Computed values

Within hybrid DFT (HSE06), the rhodium platinum germanide RhPtGe2 (Pmn2_1) (remark: doubtful: it includes the strain energy of another functional's geometry) is found to have a formation energy of -0.7 eV per atom.
Within DFT (PBEsol), the titanium tungsten chromium nitride TiW2CrN2 (P4mm) is found to have a formation energy of -0.8 eV per atom.